Computed values

[r²SCAN] a-GaZnO (Ga:Zn = 1:2), 84 O atoms, non-defective cell, melt-quench realization 6 (remark: such values missed their lab check; a learned potential made the glass): avg. ¹⁷O QCC magnitude (C_Q, all sites) = 3.64 MHz, average magnitude of C_Q(¹⁷O) for the 42 O atoms bonded to 3 metals = 4.68 MHz, average magnitude of C_Q(¹⁷O) for the 42 O atoms bonded to 4 metals = 2.60 MHz
[HSE06 on r2SCAN geometries] a-InZnO (In:Zn = 1:5), 78 O atoms, non-defective cell, melt-quench realization 3 (remark: such values missed their lab check; a learned potential made the glass): avg. ¹⁷O QCC magnitude (C_Q, all sites) = 2.48 MHz, average magnitude of C_Q(¹⁷O) for the 4 O atoms bonded to 3 metals = 4.61 MHz, average magnitude of C_Q(¹⁷O) for the 71 O atoms bonded to 4 metals = 2.35 MHz, average magnitude of C_Q(¹⁷O) for the 3 O atoms bonded to 5 metals = 2.63 MHz